Calculated properties

tetragonal SrTiO3(001) with a TiO2 top layer, originally bare, after O-to-Cl substitution of 7.4 O per nm² at 2 Cl per replaced O, removal of one surface atom as SrCl2(g), 1.21 nm² cell by r2SCAN+rVV10 (remark: not checked against measurements; a rebuilt layer, which a real surface needn't reach; an upper bound) -> E_removal (easiest site found, any ligands from the surface) 3.46 eV
TaN in P-62m, In on N's site, rich limits set by the pure elements or spontaneous vacancies, ignoring other compounds by PBEsol on r2SCAN geometries (remark: not checked against measurements; may not be converged with the cell's size) -> heat of solution of bulk indium at the Ta-rich limit 9.03 eV, heat of solution of bulk indium at the N-rich limit 11.71 eV
amorphous oxide of Ga and Zn in the atomic ratio 2:1, O atom (bonded to 2 Ga and 1 Zn; 3.84 Å from the defect) at an O vacancy holding two H (charge +2; as one H on metal and a hydroxyl; the missing O was bonded to 2 Ga and 2 Zn; nearest metals Ga at 1.9 Å, Zn at 1.9 Å, Ga at 2.4 Å, Zn at 2.5 Å and Zn at 3.3 Å) by LAK on r2SCAN geometries (remark: such values missed their lab check; a learned potential made the glass; the sign means little, as η is near 1) -> ¹⁷O quadrupole coupling constant (C_Q) 4.32 MHz
HfSiO4 in I41/amd, Ag on Si's site by r2SCAN meta-GGA -> nearest-neighbour Ag–O distance, charge state +1 1.89 Å, magnitude of the Ag displacement from its lattice site for defect charge +1 1.03 Å, nearest-neighbour Ag–O distance, charge state 0 1.88 Å, magnitude of the Ag displacement from its lattice site for defect charge 0 0.48 Å, nearest-neighbour Ag–O distance, charge state -1 1.88 Å, magnitude of the Ag displacement from its lattice site for defect charge -1 0.61 Å
intermediate in the aqueous cleavage of the Hf-N bond of HfF3-NHHf(OH)3 (a cluster model of the oxidised surface of a nitride of Hf) by F⁻, 3 further explicit waters, etchant at 1 mol/L, a path on which the metal first binds the new group; at this point: with the bond whole and a new group other than water on the metal by ωB97M-V/SMD//B3LYP-D4 -> bond order (Wiberg) of the Hf–N linkage to the departing fragment 0.44, q_IAO(central Hf) 1.83 e, IAO atomic charge on the departing N atom -1.01 e, Wiberg bond index (WBI) for the new Hf-O bond 0.61
outward migration of atomic hydrogen at the aluminum-terminated (110) surface of Al3Ta, 1.4 H atoms/nm², from its most stable site 2.15 to 5 Å deep to that up to 2.15 Å deep by rev-vdW-DF2 (remark: not checked against measurements) -> overall activation energy (no ZPE) 0.34 eV, ZPE correction to Ea 0 eV, attempt frequency at 300 °C 7.4e+12 s⁻¹
amorphous oxide of In and Ga in the atomic ratio 1:1, In atom (neighbours O at 2.10, 2.11, 2.17, 2.18, 2.19 and 2.21 Å; nearest metal Ga at 3.12 Å; 2.53 Å from the defect) at interstitial H (charge +1; as a hydroxyl; nearest metals In at 2.5 Å, Ga at 2.7 Å, In at 2.7 Å, In at 2.8 Å and Ga at 2.9 Å) by r2SCAN ΔSCF (remark: not checked against measurements; a learned potential made the glass; without the cell's charged background, about 0.2 eV higher per unit of positive charge) -> In 3d chemical shift in binding energy, referenced to the average of all In sites in the defect-free film -0.32 eV
amorphous oxide of In and Ga in the atomic ratio 1:2, O atom (bonded to 3 Ga; 3.78 Å from the defect) at an O vacancy holding one H (charge -1; as H on metal; the missing O was bonded to 3 Ga; nearest metals Ga at 1.6 Å, In at 2.2 Å, Ga at 2.3 Å, Ga at 2.9 Å and Ga at 3.4 Å) by HSE06 on r2SCAN geometries (remark: such values missed their lab check; a learned potential made the glass; metals trap two of the electrons, and in HSE06 such forms are almost never as stable as charge +1) -> ¹⁷O quadrupole coupling constant (C_Q) 6.02 MHz
a-InGaZnO (In:Ga:Zn = 2:1:1), Ga atom (bonded to 4 O; 3.49 Å from the defect) at an O vacancy (charge 0; the missing O was bonded to 3 In and 1 Zn; nearest metals In at 1.8 Å, Zn at 2.1 Å, In at 2.3 Å, In at 2.3 Å and Ga at 3.3 Å) by r2SCAN meta-GGA (remark: not checked against measurements; a learned potential made the glass; with the core hole its sign may differ) -> Ga 1s binding energy shift without final-state effects, relative to the Ga average in the defect-free film 0.07 eV, initial-state Ga 1s core-level binding energy shift relative to the same atom in the defect-free structure 0.08 eV
hydroxylated m-HfO2(-111) with 2.3 terminal OH, 2.3 bridging OH and 2.3 H2O per nm², F atom (bonded to C; one of 6 alike) of intact adsorbed hexafluoroacetylacetone (enol), coverage 0.76 per nm² by r2SCAN+rVV10 (remark: at best metastable, as a reacted form is lower; a bond of the surface opens) -> bonded F–C distance 1.34 Å, height relative to the topmost heavy atom of the surface before adsorption 1.4 Å
S/Si(100), coverage 3.4 S nm⁻², adsorbed on the clean p(2×2) buckled-dimer reconstruction, 1.18 nm² cell by r2SCAN+rVV10 (remark: a rebuilt layer, which a real surface needn't reach; this method missed its lab check on level shifts) -> vacuum level offset between the modified and unmodified surfaces (modified minus unmodified), referenced to the bulk-like region of the slab 0.53 eV
amorphous In-Ga-Zn oxide (In:Ga:Zn = 1:4:1), O atom (bonded to 2 In and 1 Ga; 3.26 Å from the defect) at interstitial H (charge -1; as a hydroxyl; nearest metals Ga at 2.4 Å, Zn at 2.4 Å, Ga at 2.5 Å, Ga at 2.5 Å and In at 2.8 Å) by r2SCAN meta-GGA (remark: not checked against measurements; a learned potential made the glass; metals trap two of the electrons, and in HSE06 such forms are almost never as stable as charge +1; without the cell's charged background, about 0.2 eV higher per unit of positive charge; with the core hole its sign may differ) -> O 1s binding energy shift without final-state effects, relative to the O average in the defect-free film -0.48 eV, initial-state O 1s core-level binding energy shift relative to the same atom in the defect-free structure -0.39 eV
transition state 3 in the aqueous-phase Ta–O scission of the Ta2O5 model cluster TaO(OH)2-OTaO(OH)2 by H3PO4, 4 further explicit waters, etchant at 1 mol/L, a path on which the metal first binds the new group; at this point: H transfer by ωB97M-V/SMD//B3LYP-D4 -> bond order (Wiberg) of the Ta–O linkage to the departing fragment 0.63, q_IAO(central Ta) 2.01 e, IAO atomic charge on the departing O atom -0.84 e
HfZrO4 in Pc, Rh on Hf's site, net spin 1 μB at charge -2 and 0 μB at charge -3, in a metastable form at charge -3 by DD-r2SCAN -> trap level Et − Ev (−2/−3) 5.10 eV, trap depth Ec − Et (−2/−3) 1.23 eV
hydroxylated monoclinic-phase ZrO2(001) at 7.5 bridging OH per nm², reaction O-Ti(NMe2)3* + H2O → O-Ti(NMe2)2(OH)* + HNMe2 (co-reactant's ligand exchange; following O-H* + Ti(NMe2)4 → O-Ti(NMe2)3* + HNMe2; the grafted Ti is bonded to two O and one OH of the surface), 1.07 nm² cell by transition-state theory on rev-vdW-DF2//r2SCAN+rVV10 (remark: r2SCAN+rVV10 missed its lab check on barriers; a higher saddle may lie on the way; a lower path may exist; the barrier may be largely the molecule's release from another site) -> common logarithm of the rate coefficient in s⁻¹ for reaction from the adsorbed state at T = 300 °C -0.7, common logarithm of the rate coefficient in s⁻¹ for reaction from the adsorbed state at T = 400 °C 1.4
orthorhombic TiSi in Pnma, chromium-on-silicon substitution (Cr_Si) by PBEsol on r2SCAN geometries (remark: not checked against measurements) -> defect formation energy of dissolved Cr, chemical potentials fixed by bulk Cr and bulk Si 2.60 eV
cubic diamond (C), substitutional technetium atom (Tc_C), net spin 2 μB at charge +1 and 1 μB at charge 0 by DD-r2SCAN -> trap level Et − Ev (+1/0) 1.42 eV, trap depth Ec − Et (+1/0) 4.16 eV
gas-phase dissociative electron attachment e⁻ + TaCl4(NHMe) → TaCl4 + NHMe⁻ by CCSD(T)//ωB97X-D3(BJ) (remark: not checked against measurements) -> thermodynamic threshold energy at 0 K 3.09 eV
amorphous oxide of In and Zn in the atomic ratio 1:5, O atom (bonded to 4 Zn; 2.86 Å from the defect) at an O vacancy holding one H (charge +1; as H on metal; the missing O was bonded to 4 Zn; nearest metals Zn at 1.9 Å, Zn at 2.0 Å, Zn at 2.0 Å, Zn at 2.6 Å and In at 3.0 Å) by r2SCAN meta-GGA (remark: not checked against measurements; a learned potential made the glass; without the cell's charged background, about 0.2 eV higher per unit of positive charge; with the core hole its sign may differ) -> O 1s binding energy shift without final-state effects, relative to the O average in the defect-free film 0.32 eV, initial-state O 1s core-level binding energy shift relative to the same atom in the defect-free structure 0.04 eV
a-InGaZnO (In:Ga:Zn = 10:1:1), O atom (bonded to 3 In; 2.20 Å from the defect) at an O vacancy (charge +2; the missing O was bonded to 3 In and 1 Zn; nearest metals In at 2.0 Å, Zn at 2.2 Å, In at 2.2 Å, In at 2.9 Å and Zn at 3.1 Å) by LAK on r2SCAN geometries (remark: such values missed their lab check; a learned potential made the glass; includes a lasting rearrangement of the glass) -> ¹⁷O quadrupole coupling constant (C_Q) 5.13 MHz
SiCl4 adsorbed on (100)-oriented, Co/Si-terminated CoSi after predeposition of 20.5 Co atoms per nm², 1.17 nm² cell by rev-vdW-DF2 -> net charge of the adsorbed species by Bader analysis -0.04 e, ΔWF on adsorption -0.68 eV, wavenumber of the stiffest harmonic adsorbate mode 599 cm⁻¹
4H-SiC, boron–boron defect pair (B_C–B_C), 4H polytype, charge 0, on the C site with 4 Si at 1.89 Å, atom: C with 4 Si at 1.89 to 1.91 Å, 3.2 Å from the defect by r2SCAN meta-GGA -> ground-state q_Bader(C) -2.67 e, change in C Bader charge relative to the perfect crystal 0.06 e
GaN, magnesium–lithium defect pair (Mg_Ga–Li_Ga), charge -1, spin 1, about Cs symmetry, nucleus: Ga with 4 N at 1.92 to 1.96 Å, 5.13 Å from the atom with the most spin by PBEsol on HSE06 geometries -> nuclear quadrupole coupling constant (NQCC) of gallium-69 8.40 MHz, integrated spin magnetization in the atom's Voronoi volume 0.001 electrons
a single Au adatom on Pt(111) under 1.5% of biaxial tension by transition-state theory on r2SCAN+rVV10 with PBEsol's prefactor (remark: not checked against measurements; the slab's magnetism may be an artefact) -> hopping rate per path in the easiest direction at 25 °C 1.9e+08 s⁻¹, hopping rate per path in the easiest direction at 100 °C 1.2e+09 s⁻¹, hopping rate per path in the easiest direction at 250 °C 9.2e+09 s⁻¹, hopping rate per path in the easiest direction at 400 °C 2.9e+10 s⁻¹
a bilayer of ZrSSe (S-Zr-Se from the bottom) on HfSe2 in AbC AbC stacking, sites lettered from the bottom, anions in capitals, strained to a common lattice by HSE06 on r2SCAN+rVV10 geometries (remark: not checked against measurements) -> calculated Eg 1.11 eV
a-InGaZnO (In:Ga:Zn = 5:1:3), In atom (neighbours O at 2.06, 2.11, 2.24, 2.26 and 2.44 Å; H at 1.86 Å; nearest metal Zn at 3.13 Å; 1.86 Å from the defect) at an O vacancy holding two H (charge +2; as one H on metal and a hydroxyl; the missing O was bonded to 2 In and 2 Zn; nearest metals In at 1.9 Å, Zn at 2.1 Å, Zn at 2.2 Å, In at 2.6 Å and Zn at 3.7 Å) by LAK ΔSCF on r2SCAN geometries (remark: not checked against measurements; a learned potential made the glass; without the cell's charged background, about 0.2 eV higher per unit of positive charge) -> In 3d chemical shift in binding energy, referenced to the average of all In sites in the defect-free film 0.17 eV
α-cristobalite SiO2(101) surface with 4.9 single silanol groups per nm², band of the Si-O stretch of OH bonded to Si (mixed with the bend of OH bonded to Si; motion of the slab's own bonds; the higher in wavenumber of 2 such; 6 modes per cell) at the reacting site before the step O-HfCl3* + Me2NNH2 → O-HfCl2(NHNMe2)* + HCl (earlier: HfCl4 binds at O-H and loses Cl as HCl), 1.6 nm² cell by r2SCAN+rVV10 (remark: such values missed their lab check in r2SCAN+rVV10) -> harmonic vibrational frequency (intensity-weighted average) 941 cm⁻¹, harmonic wavenumber with deuterium substituted for hydrogen 888 cm⁻¹
reaction Hf(CpH)(NH2)* → Hf(CpH)* + NH2* on Hf/N-terminated HfN(100) by RPBE//rev-vdW-DF2 -> reaction barrier measured from the adsorbed reactant 1.20 eV
one helium atom introduced into the amorphous Ti35Al15N50 structure, mean over cells, without zero-point energy by r2SCAN meta-GGA (remark: not checked against measurements; the glass itself settled at a site, which makes this unsure; leaves out a cell with no converged saddle; for H in metallic glasses such barriers are mostly above the measured ones; a learned potential made the glass) -> activation energy for diffusion 1.99 eV
the reaction Rh(C2H4)2(Cp)* → Rh(C2H4)2* + (Cp)* on Rh(111) precovered with 10.2 O per nm², 1.57 nm² cell by rev-vdW-DF2 (remark: the barrier may be too high, as the path starts above the reactants' lowest state; DFT didn't follow the whole path) -> length of the breaking Rh-C bond in the transition state 2.13 Å, magnitude of the TS imaginary frequency with the slab atoms held fixed 79 cm⁻¹, net Bader charge on the adsorbate in the activated complex 0.67 e, zero-point energy contribution to the forward activation barrier -0.07 eV
amorphous Ga-Zn oxide (Ga:Zn = 1:1), O atom (bonded to 2 Ga and 1 Zn; 2.80 Å from the defect) at an O vacancy holding two H (charge 0; as two H on metals; the missing O was bonded to 2 Ga and 1 Zn; nearest metals Ga at 1.7 Å, Ga at 2.0 Å, Zn at 2.4 Å, Zn at 3.0 Å and Zn at 3.3 Å) by HSE06 on r2SCAN geometries (remark: such values missed their lab check; a learned potential made the glass) -> ¹⁷O quadrupole coupling constant (C_Q) 5.46 MHz
amorphous ZrSiO4 network, reaction Si-O + NH3 → Si-NH2 + H-O of one molecule with one Si-O bond, at one 1.64 Å bond picked for a low transition state, with the attacked Si bonded to 4 O, and the leaving O to 1 Si and 2 Zr at angles of 100° and 137° to the bond by PBE0-D3(BJ) on r2SCAN+rVV10 geometries (remark: a learned potential made the glass) -> calculated HOMO–LUMO gap at Γ of the initial molecule-free cell 6.17 eV, calculated reactant-state energy gap of the cell at the Gamma point (molecule alongside) 6.06 eV, calculated Γ-point band gap of the cell at the transition state 6.18 eV, calculated supercell band gap at Γ in the product state 6.15 eV